First-principles data

Crystal; Space group; Functional; Imaginary part of the interband dielectric function at 0.5 eV; Imaginary part of the interband dielectric function at 0.75 eV; Imaginary part of the interband dielectric function at 1 eV; Imaginary part of the interband dielectric function at 1.25 eV; Imaginary part of the interband dielectric function at 1.5 eV; Imaginary part of the interband dielectric function at 2 eV
Np1 Ru2 Si2; I4/mmm; r²SCAN; 64; 36; 21; 17; 16; 18